r2SCAN predicts that Mg_Si at the C-core 90° Shockley partial in the basal plane of silicon carbide (space group P63mc) (4H polytype, Burgers vector 1/3⟨1-100⟩, line along ⟨11-20⟩, glide plane (0001), core structure: glide set, with the single-period reconstruction, one defect per 12.3 Å of line) has a distance from Mg to its nearest atom (in the bulk, charge -2) of 2.08 Å and a Löwdin charge of Mg (in the bulk, charge -2) of 1.58 e.